Calculated properties

A recoiling P atom in InP (space group F-43m) (bonded to 4 In, 144-atom cell at 0 K, kicked about 3° off [110], 33° from pointing at a bonded neighbour, on a line that passes 0.2 Å from the P atom 4.2 Å ahead, one trajectory after a recoil of 17.2 eV) was studied in r2SCAN molecular dynamics, where its E_kin of the PKA at 434.41 fs equals 0.16 eV, its E_kin of the PKA at 653.37 fs equals 0.30 eV and its E_kin of the PKA at 976.86 fs equals 0.09 eV.